First-principles data

ωB97M-V//r2SCAN+rVV10 run on AlCl3 on 4H-polytype SiC(0001) whose top Si atoms each carry one H, coverage 1.02 per nm², intact (remark: not checked against measurements; counts from the monomer, though the vapour can be largely dimers) finished: E_slab+ads − E_slab − E_ads,free = -0.50 eV
HSE06-D3//r2SCAN+rVV10 run on HCl on the clean bixbyite In2O3(111) surface, coverage 0.56 per nm², intact (remark: not checked against measurements; at best metastable, as a reacted form is lower in r2SCAN+rVV10) finished: E_slab+ads − E_slab − E_ads,free = -0.37 eV